Computed values

At the PET-OMat-S (machine-learned potential) level, the neutral nitrogen vacancy (V_N) (site 6 of 6) in ordered YGaAl₀.₅In₀.₅N₃ (P1, no. 1) (36-atom cell, chemical potentials of the pure elements) shows a defect formation enthalpy ΔH_f of 2.15 eV.

At the DFT-PBEsol level, a neutral S-on-Zr antisite in a sheet of ZrS2 (36-atom cell, Zr-rich) (remark: doubtful: it includes the strain energy of another functional's geometry) shows a defect formation enthalpy ΔH_f of 8.57 eV.

According to DFT (LDA), the neutral arsenic vacancy (V_As) in w-boron monoarsenide (B-rich limit, 36-atom supercell) (remark: doubtful: it includes the strain energy of another functional's geometry) has a defect formation enthalpy ΔH_f of 5.80 eV.

At the MACE-MPA-0 (machine-learned potential) level, the neutral titanium vacancy (V_Ti) in alpha-PbO2-type titania (O-rich limit, 24-atom supercell) shows a defect formation enthalpy ΔH_f of 4.77 eV.